Computed values

[DFT-r2SCAN] cubic Ba2CmReO6 [Fm-3m]: n(Re 5d) per atom summed over filled states = 4.3, Re 5d-band center vs. E_F (occupied states) = -4.90 eV, n(O 2p) per atom summed over filled states = 5.0, O 2p-band center vs. E_F (occupied states) = -4.46 eV
[DFT-r2SCAN] hexagonal Hf3Zr3AlSb2 [P-62m]: stiffness coefficient c11 = 205 GPa, stiffness coefficient c12 = 90.7 GPa, stiffness coefficient c13 = 81.9 GPa, stiffness coefficient c33 = 151 GPa, stiffness coefficient c44 = 68.1 GPa